Calculated properties

An In atom (bonded to 5 O; 2.87 Å from the defect) at interstitial H (charge +1; as a hydroxyl; nearest metals Ga at 2.5 Å, In at 2.6 Å, In at 2.7 Å, In at 2.9 Å and Ga at 2.9 Å) in non-crystalline InGaZnO<sub>4</sub> was studied in HSE06 on r2SCAN geometries (remark: such values missed their lab check, which had only other elements; a learned potential made the glass; includes a lasting rearrangement of the glass), where its ¹¹⁵In quadrupolar coupling constant C_Q equals -218 MHz.